Calculated properties

* TiAl2 in Pmmn, (010) surface, 3.7 Å film: DFT-PBEsol surface energy 1.66 J/m2
* Ag$_5$Al$_3$(11$\bar{2}$0) surface in R3m, thickness t = 7.3 Å: HISS (remark: doubtful: it includes the strain energy of another functional's geometry) surface energy 0.94 J/m2
* SrZn3 in Pmmn, (100) surface, 8.6 Å film: OFR2 (remark: doubtful: it includes the strain energy of another functional's geometry) surface energy 0.86 J/m2
* DyHg(110) surface in Pm$\bar{3}$m, thickness t = 5.2 Å: MACE-MPA-0 (machine-learned potential) surface energy 0.84 J/m2